Calculated properties

yttrium-doped wurtzite Al$_{0.67}$Sc$_{0.33}$N (16.7% of cation sites) ((0001) layer under equibiaxial strain of 0%, one Al$_{24}$Sc$_{16}$Y$_{8}$N$_{48}$ special quasi-random cell, domain-wall-free polarity inversion through the h-BN-like layered structure) was studied in r2SCAN meta-GGA, where its switched charge density along c divided by two (P$_{s}$) equals 91.4 μC cm⁻². yttrium-doped wurtzite AlN (8.33% of cation sites) ((0001) layer under equibiaxial strain of 0%, one Al$_{44}$Y$_{4}$N$_{48}$ special quasi-random cell, domain-wall-free polarity inversion through the h-BN-like layered structure) was studied in DFT (PBEsol), where its switched charge density along c divided by two (P$_{s}$) equals 125.7 μC cm⁻². Within DFT-LDA, Al-substituted wurtzite Zn$_{0.67}$Mg$_{0.33}$O (cation-site fraction 8.33%) with compensating cation vacancies (cation-site fraction 4.17%) (zero stress, one Zn$_{26}$Mg$_{16}$Al$_{4}$O$_{48}$ SQS supercell, coherent switching path through the planar layered-hexagonal structure) is found to have a switched charge density along c divided by two (P$_{s}$) of 76.8 μC cm⁻². Within r2SCAN meta-GGA, yttrium-doped wurtzite AlN (33.3% of cation sites) ((0001) layer under equibiaxial strain of +1%, one Al$_{32}$Y$_{16}$N$_{48}$ special quasi-random cell, domain-wall-free polarity inversion through the h-BN-like layered structure) is found to have a switched charge density along c divided by two (P$_{s}$) of 100.1 μC cm⁻².